Al5N2Sb3 in Imm2 / MS2 (remark: doubtful: it includes the strain energy of another functional's geometry) / formation energy per atom -0.37 eV/atom
Rb2PdCuCl6 in Fm-3m / WC / D(E) averaged from about 0.4 eV below to about 0.4 eV above EF 0.231 states/eV per atom